formula; case; method; remark; C 1s binding-energy shift from the defect-free crystal in the initial-state approximation (average of 3 atoms 2.2 Å from the defect center) [eV]; Si 2p binding-energy shift from the defect-free crystal in the initial-state approximation (average of 3 atoms 2.5 Å from the defect center) [eV]; C 1s binding-energy shift from the defect-free crystal in the initial-state approximation (average of 4 atoms 3.2 Å from the defect center) [eV]; C 1s binding-energy shift from the defect-free crystal in the initial-state approximation (average of 2 atoms 3.7 Å from the defect center) [eV]; Si 2p binding-energy shift from the defect-free crystal in the initial-state approximation (average of 3 atoms 3.8 Å from the defect center) [eV]; C 1s binding-energy shift from the defect-free crystal in the initial-state approximation (average of 2 atoms 4.0 Å from the defect center) [eV]
4H-SiC; boron–oxygen defect pair (B_Si–O_C), 4H polytype, +1 charge state, Si site with 4 C neighbors at 1.88–1.89 Å and C site with 4 Si neighbors at 1.88–1.90 Å; r²SCAN; such values missed their lab check; 0.51; 1.29; 0.58; 0.49; 0.33; 0.44